cubic SrSnO3 [Pm-3m] / PBE+D3 / frequency of the highest optical mode at Γ in the computed cell: 814.8 1/cm
TeSe5 [#1] / PBE+D3(BJ) / frequency of the highest optical mode at Γ in the computed cell: 206.8 1/cm / enthalpy of mixing ΔH_mix with respect to pure P3121 tellurium and P3121 selenium: -2.303 meV atom⁻¹